DFT results

We ran r²SCAN on CrB-type YSi (Cmcm) and found that its percentage change in lattice constant a for a volume change of 1% is 0.32, its axial strain ε_b (%) at a volume strain of 1% is 0.35 and its relative change in cell parameter c (%) for a relative volume change of 1% is 0.33.

When lithium niobate-type MgTiO3 is calculated with r²SCAN, the percentage change in lattice constant a for a volume change of 1% is 0.29 and the relative change in cell parameter c (%) for a relative volume change of 1% is 0.42.

When rhombohedral Ag3BO3 (R-3c) is calculated with r²SCAN, the percentage change in lattice constant a for a volume change of 1% is -0.27 and the relative change in cell parameter c (%) for a relative volume change of 1% is 1.54.

When tetragonal TaTe4 (P4/mcc) is calculated with r2SCAN+rVV10, the percentage change in lattice constant a for a volume change of 1% is 0.34 and the relative change in cell parameter c (%) for a relative volume change of 1% is 0.32.

When V2C (P-3m1) is calculated with r²SCAN, the percentage change in lattice constant a for a volume change of 1% is 0.33 and the relative change in cell parameter c (%) for a relative volume change of 1% is 0.35.

When orthorhombic ordered Rb0.5Li0.5Cl (Cmcm) is calculated with r2SCAN+rVV10, the percentage change in lattice constant a for a volume change of 1% is 0.32, the axial strain ε_b (%) at a volume strain of 1% is 0.24 and the relative change in cell parameter c (%) for a relative volume change of 1% is 0.44.

When η-MgZn2 (P63/mmc) is calculated with r²SCAN, the percentage change in lattice constant a for a volume change of 1% is 0.33 and the relative change in cell parameter c (%) for a relative volume change of 1% is 0.34.

When tetragonal Ru2Al3 (I4/mmm) is calculated with r²SCAN, the percentage change in lattice constant a for a volume change of 1% is 0.30 and the relative change in cell parameter c (%) for a relative volume change of 1% is 0.39.